{"compound": "CaCu2Al", "space_group": "R3m", "system": "(11-20) surface, 4.2-Å-thick slab", "method": "r²SCAN", "density of states within about 0.2 eV of the Fermi level [states/eV per atom]": 0.808}
{"compound": "FeCu8", "space_group": "I4/mmm", "method": "r2SCAN+rVV10", "remark": "not the ground state", "density of states within about 0.2 eV of the Fermi level [states/eV per atom]": 0.523, "spin polarisation near the Fermi level [%]": -44.86, "largest spin moment on one atom [μB]": 3.106}